Calculated properties

Q: What does PBEsol give for PtNi2 (Cmcm, No. 63)?
A: The net magnetic moment is 0.57 μB/atom.

Q: What does r2SCAN give for FeCo4Al5 (P4/mmm, No. 123)?
A: The net magnetic moment is 0.02 μB/atom.

Q: What does TM give for BaCoS2O8 (C2/m, No. 12)?
A: The net magnetic moment is 0.25 μB/atom.

Task: estimate the PBEsol result for Heusler MnRu2Ga (remark: not the ground state).
Answer: net magnetic moment 0.54 μB/atom

Q: What does HSE06 give for a Fe6SiGe2(10-10) slab (P-62m, No. 189) (thickness t = 11.2 Å)?
A: The net magnetic moment is 1.70 μB/atom.

Task: estimate the r2SCAN result for a V4Ru3Co(110) slab (P4/mmm, No. 123) (thickness t = 4.2 Å) (remark: doubtful).
Answer: net magnetic moment 0.24 μB/atom

Q: What does r2SCAN give for PuOI (P4/nmm, No. 129)?
A: The net magnetic moment is 1.67 μB/atom.

Task: estimate the rVV10 result for a freestanding sheet of MnCoO4 (C2/m, No. 12) (2-layer-thick film) (remark: doubtful).
Answer: net magnetic moment 0.33 μB/atom

Task: estimate the PBEsol+U result for the (010) surface of FeBi2SnO6 (P21/c) (9.0 Å film).
Answer: net magnetic moment 0.40 μB/atom

Task: estimate the PBEsol result for CoNi4Cu5 (C2/m, No. 12).
Answer: net magnetic moment 0.32 μB/atom

Task: estimate the PBEsol result for a Ta3Mo2Fe(101) slab (P4/mmm, No. 123) (thickness t = 9.0 Å).
Answer: net magnetic moment 0.03 μB/atom

Task: estimate the HSE06 result for Co4PdPt5Ni2 (P1, No. 1).
Answer: net magnetic moment 1.04 μB/atom

Task: estimate the LDA result for Y2Co3Rh (R-3m, No. 166) (remark: not the ground state).
Answer: net magnetic moment 0.00 μB/atom

Q: What does r2SCAN give for PtRh4Ni3 (Pmm2, No. 25)?
A: The net magnetic moment is 0.65 μB/atom.

Task: estimate the HSE06 result for a Nb2Mn3Al(10-10) slab (P63/mmc, No. 194) (thickness t = 4.2 Å).
Answer: net magnetic moment 1.61 μB/atom

Task: estimate the HSEsol result for the (010) surface of Co6Ni3Cu (Amm2) (12.3 Å film).
Answer: net magnetic moment 1.43 μB/atom

Task: estimate the r2SCAN result for a Ni4Cu5(101) slab (I4/mmm, No. 139) (thickness t = 9.5 Å).
Answer: net magnetic moment 0.23 μB/atom

Q: What does r2SCAN+rVV10 give for an Y2FeC2(001) slab (C2/m, No. 12) (thickness t = 11.3 Å)?
A: The net magnetic moment is 0.16 μB/atom.

Task: estimate the PBEsol+SOC result for FeCo4Al3 (P4/mmm, No. 123).
Answer: net magnetic moment 0.64 μB/atom

Q: What does rev-vdW-DF2 give for CdCl2-type CoCl2 (R-3m)?
A: The net magnetic moment is 1.00 μB/atom.

Task: estimate the HSE06 result for a Fe3Al2B2(100) slab (Cmmm, No. 65) (thickness t = 7.2 Å).
Answer: net magnetic moment 0.83 μB/atom

Q: What does rSCAN give for a L21 Co2MnGa(110) slab (thickness t = 8.0 Å)?
A: The net magnetic moment is 1.34 μB/atom.

Q: What does r2SCAN give for a (11-20) surface slab of CsReCl6 (thickness t ≈ 14 Å (ordered-cell indices), F substitution at the outermost Cl sites)?
A: The net magnetic moment is 0.25 μB/atom.

Q: What does PBEsol give for the (11-20) surface of KGdS2 (R-3m) (6.1 Å film)?
A: The net magnetic moment is 1.75 μB/atom.

Task: estimate the r2SCAN result for MnNiS4 (C2/m).
Answer: net magnetic moment 0.47 μB/atom

Task: estimate the r2SCAN result for the (10-11) surface of Nb7Fe6 (R-3m) (8.4 Å film).
Answer: net magnetic moment 1.11 μB/atom

Q: What does PBEsol give for a BaUTe4(100) slab (C2/m, No. 12) (thickness t = 6.1 Å) (remark: doubtful)?
A: The net magnetic moment is 0.37 μB/atom.

Q: What does PBEsol give for Fe2BiSbO8 (Immm, No. 71) (remark: not the ground state)?
A: The net magnetic moment is 0.40 μB/atom.

Q: What does r2SCAN give for RhMnNi2Se8 (C2/m, No. 12) (remark: not the ground state)?
A: The net magnetic moment is 0.24 μB/atom.

Q: What does LDA give for Co4NiAg3 (Cmmm, No. 65)?
A: The net magnetic moment is 0.88 μB/atom.

Task: estimate the HISS result for a TiCoAl(100) slab (I4mm, No. 107) (thickness t = 5.6 Å).
Answer: net magnetic moment 0.72 μB/atom

Q: What does HSE06 give for the (100) surface of Rh3Ni (I4/mmm) (7.4 Å film)?
A: The net magnetic moment is 0.92 μB/atom.